Simulation summary

monoclinic Ag2Al9Cu4 (C2/m, No. 12) by EAM (force field) → frequency of the lowest Γ-point optical mode (negative values denote imaginary frequencies) 77.58 cm⁻¹
rhombohedral F6IrY (R-3, No. 148) by DFT (PBEsol) (remark: doubtful) → frequency of the lowest Γ-point optical mode (negative values denote imaginary frequencies) 68.88 cm⁻¹
tetragonal MoRu5Si4 (P4/mmm, No. 123) by MACE-MPA-0 (machine-learned potential) → frequency of the lowest Γ-point optical mode (negative values denote imaginary frequencies) 64.55 cm⁻¹
tetragonal AsBaCdF (P4/nmm, No. 129) by SevenNet-0 (machine-learned potential) → frequency of the lowest Γ-point optical mode (negative values denote imaginary frequencies) 43.28 cm⁻¹
monoclinic ordered Ta0.2Nb0.8Ru (P2/m, No. 10) by PET-OMat-S (machine-learned potential) → frequency of the lowest Γ-point optical mode (negative values denote imaginary frequencies) -87.48 cm⁻¹
tetragonal AlPt2Ti (P4/mmm, No. 123) by EAM (force field) (remark: doubtful: it relaxed to a cell whose proportions differ from the given one's by over 8%) → frequency of the lowest Γ-point optical mode (negative values denote imaginary frequencies) 63.66 cm⁻¹
Mg2Hf4CN (P-3m1) by PET-OMAD-S (machine-learned potential) → frequency of the lowest Γ-point optical mode (negative values denote imaginary frequencies) 32.44 cm⁻¹
orthorhombic C6H3I3 (P212121, No. 19), at 6 GPa by PET-MAD-S 1.6+D3(BJ) (machine-learned potential) → frequency of the lowest Γ-point optical mode (negative values denote imaginary frequencies) 39.13 cm⁻¹
trigonal AgAuInNi (P3m1, No. 156) by DFT (PBEsol) → frequency of the lowest Γ-point optical mode (negative values denote imaginary frequencies) 53.95 cm⁻¹
rhombohedral Fe3Ni5 (R-3m, No. 166) by MEAM (force field) → frequency of the lowest Γ-point optical mode (negative values denote imaginary frequencies) 49.98 cm⁻¹
hexagonal Kr (P63/mmc, No. 194), uniaxial [1-100] strain of +2% by DFT (LDA) → frequency of the lowest Γ-point optical mode (negative values denote imaginary frequencies) 29.73 cm⁻¹
hexagonal Ru2YZn3 (P6/mmm, No. 191) by PET-OMAD-S (machine-learned potential) → frequency of the lowest Γ-point optical mode (negative values denote imaginary frequencies) 88.28 cm⁻¹